DFT results

Ge2Sb2Se5 (Cm, #8), uniaxial strain ε = +1% along [100]
functional: evGW0@r2SCAN
calculated band gap: 0.18 eV

Se2Sn3Te (Cmc21, #36)
functional: HSE06
calculated band gap: 0.54 eV

Sb4Te4Se3S (P1), -3% uniaxial strain along [010]
functional: BEEF-vdW
calculated band gap: 0.00 eV

NaSb (P21/c, #14)
functional: HSE06@PBE
calculated band gap: 0.82 eV
experimental value: band gap = 0.8 eV (monoclinic, approximate)

C8Si5Ti3 (P3m1, #156), under biaxial strain of +2% in the (11-20) plane
functional: GLLB-SC
calculated band gap: 1.53 eV

monoclinic benzene (C6H6), at 2 GPa
functional: HSE06+D3
calculated band gap: 5.09 eV

Pt5SSe8Te (P3m1, #156), under biaxial strain of +0.75% in the (0001) plane
functional: vdW-DF2
calculated band gap: 0.00 eV

Co2La6Ni (P-31m, #162)
functional: HSE06
calculated band gap: 0.00 eV

CsLi3O12Ta4 (Im-3, #204)
functional: DD-r2SCANH
calculated band gap: 4.15 eV

HScSeTe (Cmc21, #36)
functional: HSE06+D3
calculated band gap: 0.89 eV

Br4Na2Zn (Cmmm, #65)
functional: PBEsol
calculated band gap: 3.21 eV

C9H8BrNO (P-1, #2)
functional: r2SCAN0
calculated band gap: 4.99 eV